First-principles data

r2SCAN+rVV10 predicts that amorphous Al94Mg6 oxynitride with 50% N (remark: a learned potential made the glass) has a Cahill-Pohl minimum thermal conductivity at 300 K of 1.5 W/(m K), a Cahill-Pohl minimum thermal conductivity at high temperature of 2.1 W/(m K), a longitudinal speed of sound of 9.09 km/s and a transverse speed of sound of 5.12 km/s.
r2SCAN+rVV10 gives melt-quenched amorphous 79Ta2O5–14La2O3–7Al2O3 (mol%) (remark: a learned potential made the glass) a Cahill-Pohl minimum thermal conductivity at 300 K of 0.73 W/(m K), a Cahill-Pohl minimum thermal conductivity at high temperature of 0.78 W/(m K), a longitudinal speed of sound of 3.98 km/s and a transverse speed of sound of 2.14 km/s.
r2SCAN+rVV10 predicts that amorphous La88Ti12 oxide (remark: a learned potential made the glass) has a Cahill-Pohl minimum thermal conductivity at 300 K of 0.72 W/(m K), a Cahill-Pohl minimum thermal conductivity at high temperature of 0.78 W/(m K), a longitudinal speed of sound of 4.54 km/s and a transverse speed of sound of 2.24 km/s.
r2SCAN+rVV10 predicts that melt-quenched amorphous Ge39Ga30Se31 (remark: a learned potential made the glass; its conductivities tend to be high) has a Cahill-Pohl minimum thermal conductivity at 300 K of 0.53 W/(m K), a Cahill-Pohl minimum thermal conductivity at high temperature of 0.56 W/(m K), a longitudinal speed of sound of 3.90 km/s and a transverse speed of sound of 2.25 km/s.
r2SCAN+rVV10 predicts that melt-quenched amorphous 66.3HfO2–12.4La2O3–21.3TiO2 (mol%) (remark: a learned potential made the glass) has a Cahill-Pohl minimum thermal conductivity at 300 K of 0.87 W/(m K), a Cahill-Pohl minimum thermal conductivity at high temperature of 0.96 W/(m K), a longitudinal speed of sound of 4.77 km/s and a transverse speed of sound of 2.42 km/s.
r2SCAN+rVV10 gives amorphous HfO2 (remark: a learned potential made the glass) a Cahill-Pohl minimum thermal conductivity at 300 K of 0.91 W/(m K), a Cahill-Pohl minimum thermal conductivity at high temperature of 1.0 W/(m K), a longitudinal speed of sound of 4.78 km/s and a transverse speed of sound of 2.41 km/s.
r2SCAN+rVV10 predicts that melt-quenched amorphous Si60B40 (1.956 g/cm3) (remark: a learned potential made the glass) has a Cahill-Pohl minimum thermal conductivity at 300 K of 1.1 W/(m K), a Cahill-Pohl minimum thermal conductivity at high temperature of 1.4 W/(m K), a longitudinal speed of sound of 7.71 km/s and a transverse speed of sound of 4.79 km/s.
r2SCAN+rVV10 predicts that melt-quenched amorphous 82.4HfO2–13.5Al2O3–4.1Ta2O5 (mol%) (remark: a learned potential made the glass) has a Cahill-Pohl minimum thermal conductivity at 300 K of 0.96 W/(m K), a Cahill-Pohl minimum thermal conductivity at high temperature of 1.1 W/(m K), a longitudinal speed of sound of 4.95 km/s and a transverse speed of sound of 2.64 km/s.
r2SCAN+rVV10 predicts that melt-quenched amorphous 85SiO2–15MgO (mol%) (remark: a learned potential made the glass) has a Cahill-Pohl minimum thermal conductivity at 300 K of 1.0 W/(m K), a Cahill-Pohl minimum thermal conductivity at high temperature of 1.2 W/(m K), a longitudinal speed of sound of 5.87 km/s and a transverse speed of sound of 3.47 km/s.
r2SCAN+rVV10 gives melt-quenched amorphous 78ZrO2–22Ta2O5 (mol%) (remark: a learned potential made the glass) a Cahill-Pohl minimum thermal conductivity at 300 K of 0.94 W/(m K), a Cahill-Pohl minimum thermal conductivity at high temperature of 1.1 W/(m K), a longitudinal speed of sound of 5.04 km/s and a transverse speed of sound of 2.64 km/s.
r2SCAN+rVV10 gives melt-quenched amorphous 90.5Al2O3–9.5HfO2 (mol%) (remark: a learned potential made the glass) a Cahill-Pohl minimum thermal conductivity at 300 K of 1.4 W/(m K), a Cahill-Pohl minimum thermal conductivity at high temperature of 1.9 W/(m K), a longitudinal speed of sound of 7.80 km/s and a transverse speed of sound of 4.28 km/s.
r2SCAN+rVV10 predicts that melt-quenched amorphous 88HfO2–12ZrO2 (mol%) (remark: a learned potential made the glass) has a Cahill-Pohl minimum thermal conductivity at 300 K of 0.93 W/(m K), a Cahill-Pohl minimum thermal conductivity at high temperature of 1.0 W/(m K), a longitudinal speed of sound of 4.85 km/s and a transverse speed of sound of 2.51 km/s.